Simulation summary

Within r²SCAN+rVV10, the band of the Si-O stretch of OH bonded to Si (mixed with the bend of OH bonded to Si; motion of the slab's own bonds; the lower in wavenumber of 2 such; 2 modes per cell) at the reacting site after the step O-HfBr3* + H2O → O-HfBr2(OH)* + HBr (earlier: HfBr4 binds at O-H and loses Br as HBr) on α-cristobalite SiO2(101) surface with 4.9 single silanol groups per nm² (slab model with a cell area of 1.6 nm²) (remark: such values missed their lab check in r2SCAN+rVV10; the product may have lower forms) is found to have a harmonic wavenumber (intensity-weighted mean) of 899 cm-1 and a harmonic wavenumber with D in place of H of 848 cm-1.
The band of the antisymmetric N-H stretch of hydrogen-bonded NH2 bonded to Si (one mode per cell) at the reacting site before the step N-H* + Hf(NMe2)4 → N-Hf(NMe2)3* + HNMe2 on a-Si3N4 with 4.3 NH2 sites/nm² and 4.3 NH sites/nm² (slab model with a cell area of 1.2 nm²) was studied in PBEsol (remark: such values missed their lab check in r2SCAN+rVV10; one small patch, and a learned potential made the glass), where its harmonic wavenumber equals 3540 cm-1.
The S_N–F_i complex in GaN (charge 0, Cs symmetry, local vibrational mode: the highest of 7, mostly of atoms other than the defect's F) was studied in PBEsol at r²SCAN's lattice, where its harmonic wavenumber equals 764 cm-1.
Within r2SCAN, the v_O–H_i complex in ferroelectric orthorhombic HfO2 (charge -1, at a 4-fold site of O, C1 symmetry, local vibrational mode: the 3rd highest of 3) is found to have a harmonic wavenumber of 1011 cm-1.